First-principles data

formula, space group, theory, magnetization M [μB/atom]
YAgSn, P63mc, r2SCAN+rVV10, 0.0
Ti2CuIn, I4/mmm, r2SCAN+rVV10, 0.0